Compound; Case; Method; Minimum C-Ga distance between adsorbate C and surface Ga [angstrom]; Largest C-C bond length change upon adsorption [angstrom]; Maximum adsorption-induced C–H bond length change [angstrom]
C₂H₄ on the bare GaAs(110) surface; coverage 0.74 per nm², intact; r2SCAN+rVV10; 2.58; 0.018; 0.003